DFT results

gas-phase ligand exchange AlF3 + Si(CH3)3(N(CH3)2) → Al(N(CH3)2)F2 + SiF(CH3)3; ωB97X-D3(BJ); new Al–N bond length in the first product: 1.75 Å; Mayer bond index for the Al-N bond formed in the first product: 1.23; Hirshfeld atomic charge of aluminum in product 1: 0.73 e; length of the newly formed Si–F bond in the second product: 1.62 Å; Si–F Mayer bond order in the second product (new bond): 1.07; q_Hirshfeld(Si) in product 2: 0.45 e